Calculated properties

Crystal	Symmetry	System	Method	Remark	Result
gaseous AlH2⁻	-	singlet, anion of: aluminium dihydride	ωB97X-D3(BJ)	-	zero-point energy EZP 0.234 eV
Gd in place of Zr at the 180° domain wall on (010) in polar orthorhombic (Pca21) ZrO2	-	with the tetragonal pattern reversed and the polar layers in register, which is locally Pbca, charge -1, defect at (0, 0, 0) of the non-polar parent's cell, one defect per 54 Å² of wall, wall moving with oxygen crossing the cation plane	r2SCAN on r2SCAN+rVV10 geometries	not checked against measurements	domain-wall propagation barrier in the absence of the defect, at equal wall area 0.688 eV
near-surface diffusion of C away from the bulk in Ni/Si-terminated NiSi(111)	-	axes b < a < c, 1.3 C atoms/nm², from its most stable site up to 2.15 Å deep to that on the surface	BEEF-vdW + harmonic transition-state theory on rescaled rev-vdW-DF2 geometries and vibrations	not checked against measurements; a host atom moved far off its site; the saddle leads to a state with a displaced host atom	log₁₀ rate constant (s⁻¹) at 200 °C 5.3; log₁₀ rate constant (s⁻¹) at 300 °C 6.6; log₁₀ rate constant (s⁻¹) at 400 °C 7.6
bare hexagonal La₂O₃(0001) surface	-	C atom (in C2H6N; bonded to 3 H and N) of the adsorbed product of the step SiMe3(NMe2) → SiMe3* + NMe2*, coverage 0.83 per nm²	r2SCAN on r2SCAN+rVV10 geometries	the product may have lower forms; a little less sure, as it converged slowly	Bader charge of C with the core hole (hole charge included) -0.75 e; screening electrons gained by the adsorbate with the core hole (Bader count, which overstates charge transfer) 0.18
first transition state in the aqueous cleavage of the Ge-F bond of [GeF4-F]⁻ by acid hydrolysis with H3O⁺	-	3 further explicit waters, etchant at 1 mol/L, associative path; at this point: Ge-O forms	ωB97M-V/SMD//B3LYP-D4	a structure keeps a stray imaginary mode	Wiberg bond index of the Ge–F bond to the leaving group 0.62; intrinsic atomic orbital (IAO) charge on the Ge center 1.96 e; IAO-derived partial atomic charge on the F being displaced -0.58 e; Ge-O Wiberg bond order (forming bond) 0.03
gas-phase dissociative electron attachment e⁻ + Sn(iPr) → Sn⁻ + iPr	-	-	ωB97M-V//ωB97X-D3(BJ)	not checked against measurements	minimum energy thermochemically required for the reaction at 0 K 0.73 eV
isolated system of one neutral germanium atom and one neutral osmium atom	-	lowest electronic state found, relative to the separate atoms	scalar-relativistic CCSD(T)	not checked against measurements; lacks spin-orbit coupling, which matters here	interatomic potential energy U(r) at r = 1.8 Å -0.107 eV; interatomic potential energy U(r) at r = 2 Å -3.051 eV
arsenic triselenide	C2/m	Ru_As defect, on the 4i site with 6 Se neighbours at a mean 2.68 Å	r2SCAN+rVV10 with HSE06 band edges	a further charge may be stable; this method missed its lab check	most positive stable charge state 1 e
clean (0001) facet of Ru	-	inhibitor layer of hexamethyldisilazane (bound by SiMe3(NHSiMe3) → Si2C6H18N* + ½ H2), 1.57 nm² cell	RPBE//r2SCAN+rVV10	r2SCAN+rVV10 missed its lab check on layers' densities and losses	saturation uptake per unit area, until sites run out or further molecules gain over 0.9 eV less than the first 1.9 molecules per nm²
AlTi₂N	P6₃/mmc	one H atom captured by the Al monovacancy, H next to 3 Ti	r2SCAN meta-GGA	not checked against measurements	interstitial H–vacancy binding energy without zero-point correction (positive = attractive) 1.21 eV; Eb of interstitial H to the vacancy (with ZPE, Eb > 0 for attraction) 1.20 eV
thermal ALD cycle [RhCl(CO)₂]2/purge/CH₃OH/purge for Rh growth on Rh(111)	-	doses: 10 Pa for 2 s then 100 Pa for 10 s, with 5 s purges	a mean-field microkinetic model on rev-vdW-DF2 (worse than guessing on published processes)	this model missed its lab check; the model has no sink for the precursor's carbon, so any that stays limits growth; by-products leave only because the model's crowding weakens their binding; unlimited, CVD-like growth from an endless supply of gas	net per-cycle Rh growth at 300 °C 4.8 atoms/nm²; net per-cycle Rh growth at 400 °C 280 atoms/nm²
Cl_i in a-In-Ga-O (In:Ga = 1:2)	-	at a site where it rests at charge -1 as a chloride ion, with Cl bonded to Ga at 2.27 Å, Ga at 2.61 Å, Fermi level at the conduction band minimum, against ½Cl2	r2SCAN meta-GGA	a learned potential made the glass; not checked against measurements; one site in one model	formation energy of the defect in the -1 charge state -0.64 eV
hydroxylated wurtzite-structure ZnO(0001) with 5.6 bridging OH per nm², following replacement of 3.7 OH per nm² with Br	-	removal of one surface atom as ZnBr2(g), 1.08 nm² cell	HSE06//r2SCAN+rVV10	not checked against measurements; an upper bound; the polar slab has an unscreened field	energy cost of removal at the easiest site found, with any ligands abstracted from the surface 3.22 eV
a-HfO₂ on a-InGaZn₄O₇	-	Zn atom (bonded to 4 O at 1.91 to 2.09 Å; 2.5 Å into the amorphous InGaZn4O7 from the interface) in a stack	r2SCAN ΔSCF on HSE06 geometries	atoms' shifts narrowly missed their lab check; one small model of the interface	Zn 2p chemical shift from the average binding energy in the bulk-like region of the amorphous InGaZn₄O₇ -0.41 eV
gas-phase reaction MoCpMe(CO)3 → MoCpMe(CO)2 + CO	-	-	ωB97M-V//PBE0-D3(BJ)	this method missed its lab check	bond strength as the dissociation enthalpy at T = 298 K 144.1 kJ mol⁻¹; reaction Gibbs energy, ΔrG, at T = 298 K and p = 1 bar 96 kJ mol⁻¹; reaction Gibbs energy, ΔrG, at T = 500 K and p = 1 bar 63 kJ mol⁻¹; reaction Gibbs energy, ΔrG, at T = 700 K and p = 1 bar 30 kJ mol⁻¹
the aqueous cleavage of the Si-O bond of Si(OH)3-OSi(OH)3 (a cluster model of SiO2) by acetic acid	-	3 further explicit waters, etchant at 1 mol/L, associative path	LC-ωPBE-D3(BJ)/SMD//B3LYP-D4	this method missed its lab check	Gibbs free energy of the reactant complex relative to the separated reactants at 25 °C 9.1 kJ mol⁻¹; first transition-state free energy referenced to the reactants at infinite separation (silicon–oxygen bond formation, 25 °C) 64.7 kJ mol⁻¹; ΔG for forming the first intermediate, an adduct, from the separate reactants at 25 °C 58.6 kJ mol⁻¹; relative Gibbs energy of TS2 (hydrogen transfer, 25 °C, separated reactants as zero) 70.6 kJ mol⁻¹; ΔG(separated reactants → adduct Int2) at 25 °C 70.3 kJ mol⁻¹; free energy at 25 °C of the third activated complex (cleavage of the Si-O bond) with the separated reactants taken as zero 77.2 kJ mol⁻¹